DFT results

Crystal  Symmetry  Functional  Result
Ac6WO12  R-3  r²SCAN  avg. Bader charge (Ac) 2.26 e; avg. Bader charge (W) 3.13 e; avg. Bader charge (O) -1.39 e
CaPd2Al10  Cmcm  r²SCAN  avg. Bader charge (Ca) 1.32 e; avg. Bader charge (Pd) -3.10 e; avg. Bader charge (Al) 0.49 e
Mg9In2Ga  P4/mmm  r²SCAN  avg. Bader charge (Mg) 1.12 e; avg. Bader charge (In) -3.30 e; avg. Bader charge (Ga) -3.51 e
SrCaCu3  Cmcm  r²SCAN  avg. Bader charge (Sr) 1.34 e; avg. Bader charge (Ca) 1.30 e; avg. Bader charge (Cu) -0.88 e
TiGeTe6  C2/m  r2SCAN+rVV10  avg. Bader charge (Ti) 1.45 e; avg. Bader charge (Ge) 0.25 e; avg. Bader charge (Te) -0.28 e
Y2Cu5Ga5  Pmmm  r²SCAN  avg. Bader charge (Y) 1.66 e; avg. Bader charge (Cu) -0.44 e; avg. Bader charge (Ga) -0.22 e
EuIr2B2  Fddd  r²SCAN  avg. Bader charge (Eu) 1.46 e; avg. Bader charge (Ir) -0.82 e; avg. Bader charge (B) 0.08 e
Rh4Al21  Cmce  r²SCAN  avg. Bader charge (Rh) -4.98 e; avg. Bader charge (Al) 0.95 e